First-principles data

crystal, symmetry, method, total magnetic moment per atom [Bohr magnetons per atom]
monoclinic LiYO2, P21/c, r2SCAN0, 0.00
langasite-type La3Ga5ZrO14, -, DFT-r2SCAN, 0.00
KLiGeF6, P312, r2SCAN+rVV10, 0.00
Sc3SbTe2, Immm, DFT-r2SCAN, 0.00
trigonal Mg2HgTe3, P3m1, DFT-r2SCAN, 0.00
half-Heusler HfCoBi, F-43m, r2SCAN+rVV10, 0.00
Hf2ON2, P1, r2SCANh, 0.00
trigonal SrAlGeH, P3m1, DFT-r2SCAN, 0.00
Sn3Te4, R-3m, DFT-HSE06, 0.00
orthorhombic Cu6AlGe, Pmm2, DFT-r2SCAN, 0.00
LiLa4CuO8, Cmmm, DFT-HSE06, 0.00
rhombohedral CoAl3O6, R3, r2SCAN+U, 0.00